First-principles data

1. MoW2GeSi5 (Cm), (010)-oriented surface, d_slab = 9.1 Å: r²SCAN+SOC work function Φ 4.29 eV
2. HfSnO4 (Cmmm), N substituting for O (next to 1 Hf and 2 Sn), 1 in 16: DFT (PBE) calculated energy gap between occupied and unoccupied states 1.335 eV
3. Bi3SbTe6, neutral antimony antisite on the tellurium site (site 1 of 6) in a sheet, cell size N_atoms = 20: DFT (PBE) (remark: doubtful: the moment doesn't fit the electron count, so bands are partly filled on this k-mesh) calculated largest energy gap near the Fermi level 0.681 eV, calculated energy gap between occupied and unoccupied states 0.000 eV
4. Sn2GeSTe2 (P3m1): MACE-MPA-0 (machine-learned potential) K_0 25 GPa
5. GaGdMg (P-62m): MACE-MPA-0 (machine-learned potential) volume per atom 23.2 Å³/atom
6. MoIr (P-6m2), (11-20) surface, 8.3 Å film: DFT (PBEsol) DOS within ~0.2 eV of E_F 1.100 states/eV per atom
7. HfTi2 (C2/m): DFT-LDA DOS within ~0.2 eV of E_F 1.146 states/eV per atom
8. VTiHf2O8 (C222): DFT-LDA net magnetic moment μ 0.08 μB/atom
9. Li15Si4 (I-43d), neutral silicon self-interstitial, cell size N_atoms = 38: DFT (PBE) DOS within ~0.4 eV of E_F 0.161 states/eV per atom
10. AlWN2 (P3m1), (11-20)-oriented surface, d_slab = 4.5 Å: rSCAN DOS within ~0.2 eV of E_F 0.221 states/eV per atom
11. Zn2Co3O8 (P6_3mc), magnesium incorporated on the zinc sublattice (4-fold site), site fraction 1/4: DFT (PBEsol) substitutional energy -2.34 eV
12. Zr2TiN3 (P-3m1), neutral nitrogen-site vacancy (next to 6 Zr), cell size N_atoms = 24: DFT (PBE) mean outward displacement of first-shell atoms from the defect site 0.037 Å, largest displacement of a host atom 0.037 Å